A neutral cesium vacancy in CsAgO in I4/mmm, tetragonal (36 atoms per supercell) was studied in DFT (PBEsol), where its calculated widest gap near the Fermi level equals 1.521 eV and its calculated gap between filled and empty levels equals 0.038 eV. Within DD-r2SCANH, Sn substituting for As in K2CaMgAs2 in P-4m2 (1 in 8) (remark: doubtful) is found to have a calculated widest gap near the Fermi level of 1.274 eV. A neutral Ga vacancy in GaAl5P6 in R3 (48-atom cell) was studied in B1WC, where its calculated widest gap near the Fermi level equals 1.425 eV, its calculated gap between filled and empty levels equals 0.969 eV, its net spin moment of the cell equals 3 μB and its largest spin moment on one atom equals 0.257 μB. In4P2AsSb in Cm, monoclinic was studied in LC-ωPBE, where its calculated widest gap near the Fermi level equals 4.766 eV and its calculated gap between filled and empty levels equals 4.766 eV.